According to r2SCAN+rVV10, AlEt2Cl adsorbed on α-cristobalite SiO2(101) with 4.9 single silanols per nm² (molecularly adsorbed at 0.61 per nm²) has a deformation energy of the surface of 0.42 eV, a deformation energy of the adsorbate of 0.34 eV, an interaction energy of the deformed adsorbate and surface of -2.32 eV and a nonlocal dispersion term of the adsorption energy of -0.36 eV.